Computed values

Compound  Case  Method  Remark  Result
scission of surface-bound Pt(C₂H₅)F₅ into surface-bound PtF₅ and C₂H₅ on Pt(111)  -  rev-vdW-DF2  this method missed its lab check; only an estimate, as no saddle converged  energy barrier for the surface reaction from the adsorbed initial state 1.78 eV
CH₃CH₂CH* → CH₃CH₂C* + H*, Al/Cu-terminated η2-CuAl(001), axes b < c < a  -  RPBE//rev-vdW-DF2  -  energy barrier for the surface reaction from the adsorbed initial state 1.77 eV
reaction Rh(C2H4)2(acac)* → Rh(C2H4)2* + acac* on Rh(211) precovered with 7.3 CO per nm²  1.78 nm² cell, acac: acetylacetonate  r2SCAN+rVV10//rev-vdW-DF2  the same calculation in rev-vdW-DF2 missed its lab check on clean surfaces' barriers; the barrier may be far too high, as the path may not begin at the reactant's lowest pose; a lower path may have been missed; the slab's lower magnetic state isn't used  energy barrier for the surface reaction from the adsorbed initial state 0.59 eV; E_TS relative to the gas-phase reactant -1.52 eV
reaction Mo(N(CH3)2)4* → Mo(CH3NCH2)(N(CH3)2)3* + H* on Mo(321) precovered with 10.8 H per nm²  periodic surface cell of 1.67 square nanometres  r2SCAN+rVV10//rev-vdW-DF2  the same calculation in rev-vdW-DF2 missed its lab check on clean surfaces' barriers; the barrier may be too low, as DFT didn't follow the whole path  energy barrier for the surface reaction from the adsorbed initial state 0.51 eV; E_TS relative to the gas-phase reactant -2.80 eV; transition-state energy relative to that on the clean surface, both referenced to the gas phase 1.46 eV
reaction SiH3CH3* → CH3* + SiH3* on Ni-terminated δ-Ni2Si(100) (axes b < a < c) precovered with 2.9 CH2CHCH2 per nm²  periodic surface cell of 1.05 square nanometres  RPBE//rev-vdW-DF2  the layer rearranges into a higher form than its reference, and a lower one may exist; the barrier may be too high, as the path starts above the reactants' lowest state; an earlier saddle may be higher  energy barrier for the surface reaction from the adsorbed initial state 1.58 eV; transition-state energy relative to the separately adsorbed products 0.95 eV
dissociation of adsorbed N₂H₄ into 2 adsorbed NH₂ on Ru(10-15) at a Cp precoverage of 1.8 nm⁻²  periodic surface cell of 1.69 square nanometres  rev-vdW-DF2  this method missed its lab check on clean surfaces' barriers  energy barrier for the surface reaction from the adsorbed initial state 0.22 eV; transition-state energy relative to the separately adsorbed products 2.59 eV
the reaction SiI2N(C(CH3)(NCH3))(CH3)* → SiIN(C(CH3)(NCH3))(CH3)* + I* on Ni/Si-terminated NiSi(010) (axes b < a < c)  -  rev-vdW-DF2  this method missed its lab check  energy barrier for the surface reaction from the adsorbed initial state 0.03 eV
cleavage of CH₃CH₂CH₂N(CH₃)CH₃* into CH₃CHCH₂N(CH₃)CH₃* and H* on the Al/Cu-terminated (101) surface of θ-phase CuAl₂  -  rev-vdW-DF2  this method missed its lab check  energy barrier for the surface reaction from the adsorbed initial state 1.61 eV; E_TS relative to the gas-phase reactant 0.42 eV
Cl loss from AlCl₃* to give AlCl₂* and Cl* on the Al-terminated (110) facet of Al₃Ti already carrying 8.6 Br adatoms per nm²  periodic surface cell of 1.4 square nanometres  r2SCAN+rVV10//rev-vdW-DF2  the same calculation in rev-vdW-DF2 missed its lab check on clean surfaces' barriers; the surface itself rearranges; the layer has a lower arrangement that the search missed; the layer rearranges into a higher form than its reference, and a lower one may exist; may include a further rebuilding of the surface; only an estimate, as no saddle converged  energy barrier for the surface reaction from the adsorbed initial state 1.26 eV
the reaction Ni(CH2CHCH2)(Cp)* → Ni(CH2CHCH)(Cp)* + H* on Si-terminated NiSi2(111) precovered with 7.8 Cl per nm²  1.15 nm² cell  RPBE//rev-vdW-DF2  the surface itself rearranges; the layer rearranges into a higher form than its reference, and a lower one may exist  energy barrier for the surface reaction from the adsorbed initial state 3.32 eV; E_TS relative to the gas-phase reactant 3.30 eV
the reaction cyclo[CH(SiH)CHCHCHCH]* → (Cp)* + SiH* on Co/Si-terminated CoSi2(110)  -  RPBE//rev-vdW-DF2  -  energy barrier for the surface reaction from the adsorbed initial state 0.44 eV
loss of one H atom from adsorbed CH₃NH₂ to the Al/Ru-terminated RuAl(110) surface, leaving CH₂NH₂* and H*  -  rev-vdW-DF2  this method missed its lab check  energy barrier for the surface reaction from the adsorbed initial state 0.69 eV; E_TS relative to the gas-phase reactant -0.55 eV
the reaction SiH3CH3* → SiH2CH3* + H* on Si-terminated tetragonal MoSi2(112) precovered with 16.9 Si per nm²  1.24 nm² cell  RPBE//rev-vdW-DF2  the surface itself rearranges; the layer rearranges into a lower form than its reference; the layer has a lower arrangement that the search missed; counts from the reactant's rearranged layer; the reactant is unbound in this method, so this means little  energy barrier for the surface reaction from the adsorbed initial state 0.48 eV
decomposition of adsorbed TiBr₄ to adsorbed TiBr₃ and adsorbed Br on silicon-terminated C54 TiSi₂(111) with 5.9 preadsorbed iodine atoms per square nanometer  periodic surface cell of 1.36 square nanometres  RPBE//rev-vdW-DF2  the layer has a lower arrangement that the search missed; the layer rearranges into a higher form than its reference, and a lower one may exist; only an estimate, as no saddle converged; the reactant is unbound in this method, so this means little  energy barrier for the surface reaction from the adsorbed initial state 0.53 eV
reaction Si(CH3)(N(CH3)2)* → SiN(CH3)2* + CH3* on W(110)  -  rev-vdW-DF2  this method missed its lab check  energy barrier for the surface reaction from the adsorbed initial state 1.00 eV
splitting of chemisorbed CH₃CH₂CH₂CH₃ into adsorbed CH₃CH₂CH₂CH₂ and a hydrogen adatom on Al-terminated Ni₂Al₃(10-11)  -  optB88-vdW//rev-vdW-DF2  the same calculation in rev-vdW-DF2 missed its lab check  energy barrier for the surface reaction from the adsorbed initial state 1.22 eV; E_TS relative to the gas-phase reactant 0.74 eV
reaction IrCp(CO)2* → Ir(cyclo[CCHCHCHCH])(CO)2* + H* on Ir(211) precovered with 7.7 NH per nm²  periodic surface cell of 1.82 square nanometres  r2SCAN+rVV10//rev-vdW-DF2  the same calculation in rev-vdW-DF2 missed its lab check on clean surfaces' barriers  energy barrier for the surface reaction from the adsorbed initial state 0.63 eV; E_TS relative to the gas-phase reactant -2.78 eV; transition-state energy relative to that on the clean surface, both referenced to the gas phase 2.03 eV
elementary step SiH₃CH₃* ⟶ CH₃* + SiH₃* on Mo₃Si(110) (Si termination) precovered with 3.7 N(CH₃)₂/nm²  periodic surface cell of 1.35 square nanometres  r2SCAN+rVV10//rev-vdW-DF2  the same calculation in rev-vdW-DF2 missed its lab check on clean surfaces' barriers; the layer rearranges into a higher form than its reference, and a lower one may exist; the search may have missed a lower arrangement of the layer  energy barrier for the surface reaction from the adsorbed initial state 1.20 eV; transition-state energy relative to the separately adsorbed products 0.43 eV; E_TS relative to the gas-phase reactant -0.05 eV; transition-state energy relative to that on the clean surface, both referenced to the gas phase 0.61 eV
SiH₄* → SiH₃* + H* step on Si-terminated TaSi₂(10-12) at a N(CH₃)₂ precoverage of 3.9 nm⁻²  periodic surface cell of 1.53 square nanometres  RPBE//rev-vdW-DF2  the layer rearranges into a higher form than its reference, and a lower one may exist; the reactant is unbound in this method, so this means little  energy barrier for the surface reaction from the adsorbed initial state 0.06 eV
splitting of chemisorbed CH₃CC into adsorbed CH₂CC and a hydrogen adatom on Si-terminated Mo₅Si₃(110)  -  RPBE//rev-vdW-DF2  the barrier may be too low, as DFT didn't follow the whole path  energy barrier for the surface reaction from the adsorbed initial state 1.59 eV
the reaction SiH2I2* → SiHI2* + H* on Co/Si-terminated CoSi(100) precovered with 5.1 I per nm²  1.17 nm² cell  RPBE//rev-vdW-DF2  it may split as it lands; the layer rearranges into a higher form than its reference, and a lower one may exist; the search may have missed a lower arrangement of the layer; the reactant is unbound in this method, so this means little  energy barrier for the surface reaction from the adsorbed initial state 1.62 eV
dissociation of adsorbed CH₃O into HCHO* and H* on Al-terminated ZrAl₃(110) (D0₂₃ structure)  -  optB88-vdW//rev-vdW-DF2  the same calculation in rev-vdW-DF2 missed its lab check  energy barrier for the surface reaction from the adsorbed initial state 2.03 eV
elementary step Si₃H₈* → SiH₃SiH₂* + SiH₃* on Ru/Si-terminated RuSi(110) in the CsCl structure, precovered with 14.4 Si nm⁻²  periodic surface cell of 0.97 square nanometres  optB88-vdW//rev-vdW-DF2  the same calculation in rev-vdW-DF2 missed its lab check on clean surfaces' barriers  energy barrier for the surface reaction from the adsorbed initial state 1.20 eV; E_TS relative to the gas-phase reactant 0.56 eV
the reaction ScI3* → ScI2* + I* on Al/Sc-terminated Al3Sc(111) precovered with 16.4 Al per nm²  1.16 nm² cell  r2SCAN+rVV10//rev-vdW-DF2  the same calculation in rev-vdW-DF2 missed its lab check on clean surfaces' barriers; the surface itself rearranges; the barrier may be too high, as the path starts above the reactants' lowest state; the saddle has no imaginary mode on a rigid slab; the saddle is mainly another motion than the bond's breaking  energy barrier for the surface reaction from the adsorbed initial state 0.78 eV